Simulation summary

compound, space group, method, remark, average electron speed at the Fermi level [10⁵ m/s]
Ag2Se, P-3m1, optPBE-vdW, doubtful, 3.827
ordered Ta0.5Nb0.5C, P-6m2, SCAN, doubtful, 4.781
Nb3In, P4/mmm, HISS, doubtful, 4.097
V2C, P-3m1, r²SCAN, doubtful, 2.316